Simulation summary

crystal  symmetry  case  expt.  method  remark  result
TiSnPtS6 (titanium tin platinum sulfide)  Cm, No. 8  2D sheet, thickness of 2 layers  -  DFT (LDA)  -  harmonic average of the effective mass of holes over crystal directions 0.320 mₑ
Sr4SeTe3  Cmmm  -  -  LAK  -  harmonic average of the effective mass of holes over crystal directions 0.461 mₑ
Rb2Cs2TeSe  Imma, No. 74  -  -  DFT-PBEsol  doubtful  harmonic average of the effective mass of holes over crystal directions 2.154 mₑ
ordered GaSe0.25S0.75  C2/m, No. 12  2D sheet, 1 monolayer  -  rVV10  doubtful  harmonic average of the effective mass of holes over crystal directions 3.070 mₑ
Ca2MoO5 (calcium molybdenum oxide)  C2, No. 5  -  -  DFT (LDA)  doubtful  harmonic average of the effective mass of holes over crystal directions 2.309 mₑ
ZrSnS4  C2/m  -  -  r²SCAN+rVV10  doubtful: differences from other cells or methods may come from unequal k-meshes, smearings or other settings  harmonic average of the effective mass of holes over crystal directions 0.764 mₑ
Cs2SrMnBr6 (cesium strontium manganese bromide)  P-3m1, No. 164  -  -  DFT-PBEsol  doubtful  harmonic average of the effective mass of holes over crystal directions 2.496 mₑ
BaScAuS3 (barium scandium gold sulfide)  Cmcm, No. 63  -  -  DFT-r2SCAN  doubtful  harmonic average of the effective mass of holes over crystal directions 0.859 mₑ
Cs4AlGa3H8 (cesium aluminum gallium hydride)  Cm, No. 8  -  -  DFT-r2SCAN  -  harmonic average of the effective mass of holes over crystal directions 0.264 mₑ; E_mix (ref. CsAlH2 and CsGaH2, both Cmcm) -3.425 meV per atom
SrSnSeS  Cm  -  -  DFT-r2SCAN  -  harmonic average of the effective mass of holes over crystal directions 0.144 mₑ
LaCu2InO4  P-3m1  -  -  DFT-PBEsol  -  harmonic average of the effective mass of holes over crystal directions 1.892 mₑ; isotropic shear modulus μ (Hill approximation) 23.17 GPa; Hill-averaged Young's modulus 65.06 GPa; elastic stiffness coefficient c11 141.8 GPa; elastic stiffness coefficient c12 77.98 GPa
Bi2La2O4TeSe  Pm, No. 6  -  -  DFT-r2SCAN  -  harmonic average of the effective mass of holes over crystal directions 0.699 mₑ; E_mix (ref. LaBiO2Se and LaBiO2Te, both P21/m) 11.26 meV per atom
Hg4Mg6SeSTe8  Pm, No. 6  -  -  DFT-PBEsol  -  harmonic average of the effective mass of holes over crystal directions 0.145 mₑ; isotropic shear modulus μ (Hill approximation) 12.90 GPa; Hill-averaged Young's modulus 34.91 GPa; frequency of the highest optical mode at Γ in the computed cell 276.3 cm-1; E_mix (ref. Mg3Hg2STe4 and Mg3Hg2SeTe4, both R3m) -0.919 meV per atom; ν (Hill average) 0.353
Ga3SeS2  Cm, No. 8  -  -  TM  -  harmonic average of the effective mass of holes over crystal directions 0.413 mₑ
BiScSb2S6  Cm, No. 8  -  -  rev-vdW-DF2  doubtful  harmonic average of the effective mass of holes over crystal directions 0.422 mₑ
ordered Rb0.5K0.5Cl  Fm-3m, No. 225  -  Rb0.5K0.5Cl (alloy, rock salt, Fm-3m): shear modulus 8.34 GPa (300 K, Hill average from single-crystal constants, resonance)  DFT-PBEsol  -  harmonic average of the effective mass of holes over crystal directions 1.329 mₑ; isotropic shear modulus μ (Hill approximation) 11.27 GPa; Hill-averaged Young's modulus 28.83 GPa; elastic stiffness coefficient c11 48.96 GPa; elastic stiffness coefficient c12 8.18 GPa
GaCl (gallium(I) chloride)  C2/m, No. 12  2D sheet, thickness of 2 layers  -  rVV10  -  harmonic average of the effective mass of holes over crystal directions 0.047 mₑ
NbTaSrBa3O9  P3m1, No. 156  -  -  DFT-PBEsol  -  harmonic average of the effective mass of holes over crystal directions 1.819 mₑ; frequency of the highest optical mode at Γ in the computed cell 828.1 cm-1
KPb2C2O6F  P63/mmc  sheet, 2 layers  -  rVV10  -  harmonic average of the effective mass of holes over crystal directions 1.923 mₑ
CaThI6  C2/m  -  -  HISS+SOC  doubtful  harmonic average of the effective mass of holes over crystal directions 0.800 mₑ
Bi2S2Te  R-3m, No. 166  -  -  r²SCAN+D3(BJ)  -  harmonic average of the effective mass of holes over crystal directions 0.937 mₑ
Be2Sn2PAs3  C2  -  -  DFT-r2SCAN  -  harmonic average of the effective mass of holes over crystal directions 0.189 mₑ
GaInBP3  Cm, No. 8  -  -  DFT (LDA)  -  harmonic average of the effective mass of holes over crystal directions 0.210 mₑ
HfSn4S9Se  Cm  -  -  HSEsol  doubtful  harmonic average of the effective mass of holes over crystal directions 0.470 mₑ
Ba3SiS4O  R3m  -  -  DFT-r2SCAN  doubtful  harmonic average of the effective mass of holes over crystal directions 2.452 mₑ
Al2S2Se  C2/m  -  -  rev-vdW-DF2  -  harmonic average of the effective mass of holes over crystal directions 0.635 mₑ; isotropic shear modulus μ (Hill approximation) 19.38 GPa; Hill-averaged Young's modulus 49.17 GPa; ν (Hill average) 0.268
Si2GeC3  Cm, No. 8  -  -  DFT-PBEsol  -  harmonic average of the effective mass of holes over crystal directions 0.619 mₑ; E_mix (ref. SiC and GeC, both P63mc) 6.463 meV per atom
AlBSb2  I-42d, No. 122  -  -  TASK  -  harmonic average of the effective mass of holes over crystal directions 0.304 mₑ
ordered AlP0.4As0.6  Imm2, No. 44  -  -  mBEEF  -  harmonic average of the effective mass of holes over crystal directions 0.425 mₑ
Mg5SrTe2Se4  C2, No. 5  -  -  DFT-r2SCAN  -  harmonic average of the effective mass of holes over crystal directions 0.411 mₑ; E_mix (ref. SrMg5Te6 and SrMg5Se6, both C2/m) 27.26 meV per atom
BiSF  Pnma  sheet, 2 layers  -  r²SCAN+D3(BJ)  -  harmonic average of the effective mass of holes over crystal directions 2.075 mₑ
Pb2Sr2NaB3N6  Fmmm, No. 69  -  -  DFT-HSE06  -  harmonic average of the effective mass of holes over crystal directions 0.511 mₑ; isotropic shear modulus μ (Hill approximation) 41.57 GPa; Hill-averaged Young's modulus 106.1 GPa; frequency of the highest optical mode at Γ in the computed cell 1693 cm-1; ν (Hill average) 0.276; longitudinal sound speed in the polycrystalline material 4.892 km s⁻¹